Computed values

We ran PBE+D3(BJ) on the Au_Zn defect in BeZnO2 in I-42d (sublattice concentration 1/10) (remark: doubtful: it includes the strain energy of another functional's geometry) and found that its substitutional energy is 4.7 eV.